Calculated properties

With r2SCAN ΔSCF on r2SCAN+rVV10 geometries, we obtain for a C atom (in a molecule with no bond to the surface; bonded to 2 H and 2 C; 0.4 Å below the adsorbate-free surface's top heavy atom) of intact adsorbed BuSH on amorphous SiO₂ surface with OH at an areal density of 4.1 nm⁻² (coverage 0.69 per nm²) (remark: not checked against measurements; one small patch, and a learned potential made the glass; the surface is metastable, as it has a lower form) a core-level C 1s binding-energy shift (relative to C bonded to 2 H and 2 C in gaseous BuSH, 1.52 and 1.53 Å from its heavy neighbours) of -0.29 eV, an initial-state part of the C 1s shift (relative to C bonded to 2 H and 2 C in gaseous BuSH, 1.52 and 1.53 Å from its heavy neighbours) of 0.47 eV and a final-state (screening) part of the C 1s shift (relative to C bonded to 2 H and 2 C in gaseous BuSH, 1.52 and 1.53 Å from its heavy neighbours) of -0.76 eV.